{"compound": "clean Ru(0001)", "system": "reaction Cl* + SiH3* → SiH3Cl (ligand's removal by a reducing agent's fragment; following SiH3Cl → SiH3* + Cl*; the grafted Si is bonded to three Ru of the surface), surface supercell of 1.01 nm²", "method": "r²SCAN+rVV10", "remark": "other bonds change too", "H-Ru distance at the transition state (a bond that the reaction breaks, longer of two) [Å]": 1.80, "lower bound on the transition state's imaginary frequency [cm-1]": 175}